{"formula": "CoZnO2", "sg": "P3m1", "case": "biaxially strained by -2% in the (0001) plane", "xc": "DFT-PBEsol", "remark": "not the ground state; doubtful: the average over energy may be far from the value at the Fermi level itself, and can even change the other way", "density of states within about 0.2 eV of the Fermi level [states/eV per atom]": 0.510}
{"formula": "LaCuZn", "sg": "Imm2", "xc": "DFT-PBE", "density of states within about 0.2 eV of the Fermi level [states/eV per atom]": 0.775}
{"formula": "TiMoCN", "sg": "P3m1", "case": "+1% uniaxial strain along [0001], other dimensions held", "xc": "SCAN", "density of states within about 0.2 eV of the Fermi level [states/eV per atom]": 0.885, "mean Fermi velocity [10⁵ m/s]": 2.648}
{"formula": "HfTiTe4", "sg": "P-3m1", "case": "-1.5% uniaxial strain along [11-20]", "xc": "r2SCAN+SOC", "density of states within about 0.2 eV of the Fermi level [states/eV per atom]": 0.354}
{"formula": "cubic perovskite BaMoO3", "sg": "Pm-3m", "xc": "MS2", "density of states within about 0.2 eV of the Fermi level [states/eV per atom]": 0.383}
{"formula": "MoGa4", "sg": "Immm", "case": "pressure: 2 GPa", "xc": "DFT (LDA)", "remark": "doubtful", "density of states within about 0.2 eV of the Fermi level [states/eV per atom]": 0.251}
{"formula": "NbCoCu", "sg": "Imma", "case": "-2.4% [001] uniaxial strain", "xc": "DFT-r2SCAN", "density of states within about 0.2 eV of the Fermi level [states/eV per atom]": 0.907, "spin polarisation near the Fermi level [%]": 0.06, "largest spin moment on one atom [μB]": 1.698, "energy relative to the unstrained cell [meV/atom]": 2.900, "uniaxial stress, positive in tension [GPa]": -3.055}
{"formula": "Ta3Mo", "sg": "P2/m", "case": "on the lattice of W3Mo", "xc": "DFT-PBE", "density of states within about 0.2 eV of the Fermi level [states/eV per atom]": 0.932}
{"formula": "TeMoO6", "sg": "P4/mmm", "xc": "DFT (LDA)", "remark": "doubtful", "density of states within about 0.2 eV of the Fermi level [states/eV per atom]": 0.139}
{"formula": "In2TeP", "sg": "Imma", "case": "pressure: 8 GPa", "xc": "PBE+D3(BJ)", "density of states within about 0.2 eV of the Fermi level [states/eV per atom]": 0.183}
{"formula": "ordered GaSbSe1.5Te1.5", "sg": "Cm", "xc": "PBE+D3(BJ)", "remark": "doubtful", "density of states within about 0.2 eV of the Fermi level [states/eV per atom]": 0.132}
{"formula": "SrZn2Ge2", "sg": "I4/mmm", "case": "biaxially strained by +2% in the (001) plane", "xc": "DFT-PBE", "density of states within about 0.2 eV of the Fermi level [states/eV per atom]": 0.235, "energy relative to the unstrained cell [meV/atom]": 4.429, "mean in-plane stress, positive in tension [GPa]": 1.656}
{"formula": "VCoB2", "sg": "I-4m2", "case": "at 7.5 GPa", "xc": "optB88-vdW", "density of states within about 0.2 eV of the Fermi level [states/eV per atom]": 0.489}
{"formula": "CoFeB", "sg": "Ima2", "case": "+1.6% biaxial strain in the (001) plane", "xc": "DFT-PBE", "density of states within about 0.2 eV of the Fermi level [states/eV per atom]": 0.693, "spin polarisation near the Fermi level [%]": -22.85, "largest spin moment on one atom [μB]": 2.033}
{"formula": "CuCo2BiO4", "sg": "C2/m", "case": "at 20 GPa", "xc": "DFT (LDA)", "remark": "doubtful", "density of states within about 0.2 eV of the Fermi level [states/eV per atom]": 0.295}
{"formula": "fluorite-type copper dialuminide", "sg": "Fm-3m", "xc": "PW91", "density of states within about 0.2 eV of the Fermi level [states/eV per atom]": 0.284, "mean Fermi velocity [10⁵ m/s]": 11.34}
{"formula": "Mn3Co4", "sg": "R-3m", "case": "biaxially strained by -3% in the (0001) plane", "xc": "AM05", "density of states within about 0.2 eV of the Fermi level [states/eV per atom]": 1.409}
{"formula": "GaBNSb", "sg": "P-6m2", "xc": "PBE+D3(BJ)", "remark": "doubtful", "density of states within about 0.2 eV of the Fermi level [states/eV per atom]": 0.030}
{"formula": "TaNbCN", "sg": "P3m1", "xc": "DFT-PBE", "density of states within about 0.2 eV of the Fermi level [states/eV per atom]": 0.409, "mean Fermi velocity [10⁵ m/s]": 4.520, "shear modulus (Hill average) [GPa]": 163.6, "Young's modulus (Hill average) [GPa]": 418.1, "elastic constant C11 [GPa]": 583.2, "elastic constant C12 [GPa]": 185.5}
{"formula": "ordered InTe0.5S0.5", "sg": "R-3m", "case": "pressure: 1.5 GPa", "xc": "WC", "density of states within about 0.2 eV of the Fermi level [states/eV per atom]": 0.456, "mean Fermi velocity [10⁵ m/s]": 7.709}
{"formula": "PtNi5", "sg": "P2/m", "case": "+2.25% [010] uniaxial strain", "xc": "DFT-PBE", "density of states within about 0.2 eV of the Fermi level [states/eV per atom]": 1.658, "spin polarisation near the Fermi level [%]": -74.30, "largest spin moment on one atom [μB]": 0.715, "energy relative to the unstrained cell [meV/atom]": 3.572, "uniaxial stress, positive in tension [GPa]": 4.340}
{"formula": "bismuth oxytelluride (Bi2O2Te)", "sg": "I4/mmm", "xc": "vdW-DF-cx", "density of states within about 0.2 eV of the Fermi level [states/eV per atom]": 0.051}
{"formula": "SnSi2", "sg": "P6/mmm", "xc": "DFT-PBE", "density of states within about 0.2 eV of the Fermi level [states/eV per atom]": 0.554, "mean Fermi velocity [10⁵ m/s]": 11.03, "energy relative to the P3m1 structure [meV/atom]": 282.4}
{"formula": "ordered Si1.5Sn0.5C", "sg": "P3m1", "xc": "DFT (LDA)", "density of states within about 0.2 eV of the Fermi level [states/eV per atom]": 0.268}
{"formula": "PbMn2GeO6", "sg": "P4mm", "xc": "DFT (LDA)", "remark": "doubtful", "density of states within about 0.2 eV of the Fermi level [states/eV per atom]": 0.166, "spin polarisation near the Fermi level [%]": 79.82}
{"formula": "Ba2AlTaSe6", "sg": "P4/mmm", "case": "pressure: 2 GPa", "xc": "DFT (LDA)", "density of states within about 0.2 eV of the Fermi level [states/eV per atom]": 0.234}
{"formula": "LaRh2InBi", "sg": "I4mm", "xc": "DFT (LDA)", "density of states within about 0.2 eV of the Fermi level [states/eV per atom]": 0.732}
{"formula": "L12 YPt3", "sg": "Pm-3m", "xc": "rSCAN", "density of states within about 0.2 eV of the Fermi level [states/eV per atom]": 0.638, "mean Fermi velocity [10⁵ m/s]": 4.312}
{"formula": "Ni2Ge3", "sg": "P-3m1", "xc": "WC", "density of states within about 0.2 eV of the Fermi level [states/eV per atom]": 0.549}
{"formula": "TiMo3N4", "sg": "P2/m", "case": "biaxially strained by -0.8% in the (001) plane", "xc": "DFT-r2SCAN", "density of states within about 0.2 eV of the Fermi level [states/eV per atom]": 0.410, "energy relative to the unstrained cell [meV/atom]": 3.028, "mean in-plane stress, positive in tension [GPa]": -5.822}
{"formula": "InPt", "sg": "Pm-3m", "xc": "DFT-r2SCAN", "density of states within about 0.2 eV of the Fermi level [states/eV per atom]": 0.331, "mean Fermi velocity [10⁵ m/s]": 10.94}
{"formula": "Ti2SiGe", "sg": "Pmmm", "case": "+1.6% uniaxial strain along [100]", "xc": "DFT-PBE", "density of states within about 0.2 eV of the Fermi level [states/eV per atom]": 0.570}